Computed values

With LAK, we obtain for SrCaScVO6 (#82) (remark: doubtful: it includes the strain energy of another functional's geometry) a mixing energy relative to Sr2ScVO6 and Ca2ScVO6 in the I4/m structure of 5.456 meV per atom.